Calculated properties

crystal	functional	remark	result
gas-phase ligand-exchange reaction WOF₄ + SiH₂Cl₂ → WH(O)F₃ + SiHCl₂F	PW6B95-D3(BJ)//ωB97X-D3(BJ) (ωB97X-V for some structures)	not checked against measurements	activation enthalpy at 298 K (from separated reactants, singlet path) 66.6 kJ/mol
Ta(CH₃)₃Cl₂ + CH₃OH → Ta(CH₃O)(CH₃)₃Cl + HCl (gas-phase protonolysis)	r²SCAN-D4//ωB97X-D3(BJ)	the same calculation in ωB97M-V missed its lab check on activation energies	activation enthalpy at 298 K (from separated reactants, singlet path) 7.0 kJ/mol
TaBr₂F₃ + HF → TaBrF₄ + HBr (gas-phase protonolysis)	ωB97M-V//ωB97X-D3(BJ)	this method missed its lab check on activation energies	activation enthalpy at 298 K (from separated reactants, singlet path) -15.9 kJ/mol
gas-phase protolysis Mo((CH3)3CN)2(N(CH3)2)2 + H2O2 → Mo((CH3)3CN)2(N(CH3)2)(OOH) + HN(CH3)2	PBE0-D3(BJ)//ωB97X-D3(BJ)	the same calculation in ωB97M-V missed its lab check on activation energies	activation enthalpy at 298 K (from separated reactants, singlet path) -13.4 kJ/mol
gas-phase reaction WH2Cp2 + SiCl₄ → WHCp2Cl + SiHCl₃	PBE0-D3(BJ)//ωB97X-D3(BJ)	not checked against measurements	activation enthalpy at 298 K (from separated reactants, singlet path) 138.4 kJ/mol
gas-phase abstraction reaction of B(CH₃)₃ with CH₃ to give B(CH₂)(CH₃)₂ and CH₄	r²SCAN-D4//ωB97X-D3(BJ)	the same calculation in ωB97M-V missed its lab check on activation energies	activation enthalpy at 298 K (from separated reactants, doublet path) 23.8 kJ/mol
Nb(CH₃O)F₄ + CH₃OH → Nb(CH₃O)₂F₃ + HF (gas-phase protonolysis)	CCSD(T)//ωB97X-D3(BJ)	the same calculation in ωB97M-V missed its lab check on activation energies; the saddle lies below the separated products; its basis overbinds saddles with such heavy atoms, so the barrier is probably too low	activation enthalpy at 298 K (from separated reactants, singlet path) -12.0 kJ/mol
gas-phase reaction of ReF₆ with (CH₃)₂NNH₂ to form Re(CH₃N(CH₃)NH)F₅ by proton transfer and HF elimination	ωB97M-V//ωB97X-D3(BJ)	this method missed its lab check on activation energies; strong spin-orbit coupling is left out	activation enthalpy at 298 K (from separated reactants, doublet path) -24.4 kJ/mol